Simulation summary

crystal & case & theory & remark & result \\
\hline
polar o-HfO2 with 6.25% of the cations replaced by Gd and 1.56% of the O sites left vacant as compensation & (111) film with ε_xx = ε_yy = -1% in the film plane, one quasirandom Hf30Gd2O63 supercell, monodomain, index 1 for the long axis, index 3 for the polarization direction relative to fluorite & PBEsol & not checked against measurements & piezoelectric constant e33 -1.40 C/m²; piezoelectric constant e31 -1.13 C/m²; piezoelectric constant e32 -1.36 C/m²; piezoelectric constant e15 -0.14 C/m²; piezoelectric constant e24 0.68 C/m² \\
interstitial H in amorphous InGaZnO4 (cooled at 270 K/ps) & mean over samples & HSE06 (relaxed in HSE06) + transition-state theory with r2SCAN prefactors & a learned potential made the glass; the activation energy is too high, to judge by measurements & log10 of the defect's diffusivity in cm²/s (at 100 °C, Fermi level at the conduction band minimum, with trapping at charge -1) -19.2; log10 of the defect's diffusivity in cm²/s (at 200 °C, Fermi level at the conduction band minimum, with trapping at charge -1) -15.4; log10 of the defect's diffusivity in cm²/s (at 300 °C, Fermi level at the conduction band minimum, with trapping at charge -1) -12.9; log10 of the defect's diffusivity in cm²/s (at 400 °C, Fermi level at the conduction band minimum, with trapping at charge -1) -11.2 \\